Computed values

PET-MAD-S 1.6 (machine-learned potential) gives the (110) surface of zinc-blende CdSe [F-43m] (6.5 Å film) a γ_surf of 0.4 J/m^2. DFT-PBEsol gives neutral antisite aluminum on the phosphorus sublattice (site 3 of 3) in orthorhombic ordered Ga0.25Al0.75P0.75As0.25 [Pmm2] (32 atoms/cell) (remark: doubtful: the moment doesn't fit the electron count, so bands are partly filled on this k-mesh) a net spin magnetization integrated over the cell of 1.19 μB and a maximum atom-resolved spin moment of 0.119 μB.